Calculated properties

compound	case	method	remark	result
the gas-phase protolysis Hf(NH2)3I + NH3 → Hf(NH2)4 + HI	-	ωB97M-V//ωB97X-D3(BJ)	this method missed its lab check on transition metals' reaction enthalpies	enthalpy of reaction at 298 K 95.8 kJ mol⁻¹; Gibbs free energy of reaction at 100 °C and 1 bar 92.9 kJ mol⁻¹; Gibbs free energy of reaction at 200 °C and 1 bar 91.6 kJ mol⁻¹; Gibbs free energy of reaction at 300 °C and 1 bar 90.1 kJ mol⁻¹; Gibbs free energy of reaction at 400 °C and 1 bar 88.3 kJ mol⁻¹
exchange reaction RhCl(CO)2(g) + BBr3(g) → RhBr(CO)2(g) + BBr2Cl(g)	-	ωB97M-V//ωB97X-D3(BJ)	not checked against measurements	enthalpy of reaction at 298 K -29.9 kJ mol⁻¹; Gibbs free energy of reaction at 100 °C and 1 bar -32.7 kJ mol⁻¹; Gibbs free energy of reaction at 200 °C and 1 bar -33.3 kJ mol⁻¹; Gibbs free energy of reaction at 300 °C and 1 bar -33.9 kJ mol⁻¹; Gibbs free energy of reaction at 400 °C and 1 bar -34.5 kJ mol⁻¹
the gas-phase ligand exchange MoF6 + GeH4 → MoHF5 + GeH3F	-	r2SCAN-D4//ωB97X-D3(BJ)	not checked against measurements	enthalpy of reaction at 298 K 87.5 kJ mol⁻¹
exchange reaction ZrHCl3(g) + SiH4(g) → ZrH2Cl2(g) + SiH3Cl(g)	-	r2SCAN-D4//ωB97X-D3(BJ)	not checked against measurements	enthalpy of reaction at 298 K 131.8 kJ mol⁻¹
the gas-phase reaction MoH2Cp2 + Si(NH2)4 → MoH2(NH2)Cp + Si(NH2)3(cyclo[CHCHCHCHCH])	second reactant: a molecular model of an amino group; surface modeled: silicon nitride	PW6B95-D3(BJ)//ωB97X-D3(BJ)	not checked against measurements	enthalpy of reaction at 298 K 270.5 kJ mol⁻¹
gas-phase abstraction pathway from BBr3 + GeH3 to BBr2 + GeH3Br	-	PW6B95-D3(BJ)//ωB97X-D3(BJ)	-	enthalpy of reaction at 298 K 60.6 kJ mol⁻¹
the gas-phase ligand exchange RuH2Cl2 + AlH3 → RuH3Cl + AlH2Cl	-	r2SCAN-D4//ωB97X-D3(BJ)	not checked against measurements; a species has a lower, rearranged form; a species is a high-lying singlet, not what would really form	enthalpy of reaction at 298 K -21.3 kJ mol⁻¹
protonolysis reaction Ta(CH3)3Cl2(g) + CH3OH(g) → Ta(CH3O)(CH3)3Cl(g) + HCl(g)	-	PBE0-D3(BJ)//ωB97X-D3(BJ)	the same calculation in ωB97M-V missed its lab check on transition metals' reaction enthalpies	enthalpy of reaction at 298 K -11.3 kJ mol⁻¹
gas-phase silylation Ru(C2H5)Cp(CO)2 + SiH2Cl2 → Ru(SiHCl2)Cp(CO)2 + C2H6	-	r2SCAN-D4//ωB97X-D3(BJ)	not checked against measurements	enthalpy of reaction at 298 K -150.2 kJ mol⁻¹
exchange reaction SnCl2(g) + BBr3(g) → SnBrCl(g) + BBr2Cl(g)	-	PBE0-D3(BJ)//ωB97X-D3(BJ)	not checked against measurements	enthalpy of reaction at 298 K -23.4 kJ mol⁻¹
protonolysis reaction Rh(CH2CHCH2)(CO)2(g) + HBr(g) → RhBr(CO)2(g) + CH3CHCH2(g)	-	PW6B95-D3(BJ)//ωB97X-D3(BJ)	the same calculation in ωB97M-V missed its lab check on transition metals' reaction enthalpies	enthalpy of reaction at 298 K 7.5 kJ mol⁻¹
protonolysis reaction Zr(CH3O)Cl3(g) + CH3OH(g) → Zr(CH3O)2Cl2(g) + HCl(g)	-	CCSD(T)//ωB97X-D3(BJ)	the same calculation in ωB97M-V missed its lab check on transition metals' reaction enthalpies	enthalpy of reaction at 298 K 5.4 kJ mol⁻¹
oxidative addition (OA) of gaseous PH3 to gaseous Ir(acac)(CO) giving gaseous IrH(acac)(PH2)(CO)	acac: acetylacetonate	ωB97M-V//ωB97X-D3(BJ)	this method missed its lab check on transition metals' reaction enthalpies	enthalpy of reaction at 298 K -200.3 kJ mol⁻¹; Gibbs free energy of reaction at 100 °C and 1 bar -144.8 kJ mol⁻¹; Gibbs free energy of reaction at 200 °C and 1 bar -129.7 kJ mol⁻¹; Gibbs free energy of reaction at 300 °C and 1 bar -114.7 kJ mol⁻¹; Gibbs free energy of reaction at 400 °C and 1 bar -99.8 kJ mol⁻¹
protonolysis reaction SiBr4(g) + CH3SH(g) → SiBr3SCH3(g) + HBr(g)	-	ωB97M-V//ωB97X-D3(BJ)	-	enthalpy of reaction at 298 K 14.5 kJ mol⁻¹; Gibbs free energy of reaction at 100 °C and 1 bar 15.7 kJ mol⁻¹; Gibbs free energy of reaction at 200 °C and 1 bar 16.2 kJ mol⁻¹; Gibbs free energy of reaction at 300 °C and 1 bar 16.6 kJ mol⁻¹; Gibbs free energy of reaction at 400 °C and 1 bar 16.9 kJ mol⁻¹
gas-phase insertion Pt(CH3)3Cp + SiCl2 → Pt(SiCl2CH3)(CH3)2Cp	-	PBE0-D3(BJ)//ωB97X-D3(BJ)	the same calculation in ωB97M-V missed its lab check on transition metals' reaction enthalpies	enthalpy of reaction at 298 K -309.1 kJ mol⁻¹
protolytic cleavage of a ligand from InF3 by HN(CH3)2 yielding In(N(CH3)2)F2 and HF in the gas phase	-	CCSD(T)//ωB97X-D3(BJ)	-	enthalpy of reaction at 298 K 17.3 kJ mol⁻¹